At the r2SCAN+rVV10 level, Y/Ta co-doped tetragonal HfO2 (P42/nmc) with 6.25% Y and 6.25% Ta on the cation sites (clamped to the polar phase's (001) plane at -2% biaxial strain, in its own lowest orientation, one quasi-random Hf28Y2Ta2O64 cell) (remark: the tetragonal cell is distorted, and is tetragonal only on average) shows an average first-shell bond length of Y of 2.294 Å.